First-principles data

Formula & Space group & System & Method & Result \\
\hline
Sr(SeCN)2 & C2/c & - & HSE06 & calculated energy band gap 4.43 eV \\
rhombohedral CsAu$_{2}$Zn & R-3m & - & r2SCAN & atomic volume 29.6 A^3/atom \\
trigonal MnZn$_{2}$As$_{2}$ & P-3m1 & - & r2SCAN+rVV10 & magnetic moment 0.00 μB per atom \\
hexagonal Ba$_{6}$Pd$_{2}$Si & P-62m & wavelength: 633, thickness: 10 & PBEsol & smallest principal plasma frequency ħω_p 1.66 eV; optical reflectivity at a wavelength of 633 nm 52 %; −Re(ε)/Im(ε) at a wavelength of 633 nm 0.08; CIELAB L* 75; a* 5; color coordinate b* -1 \\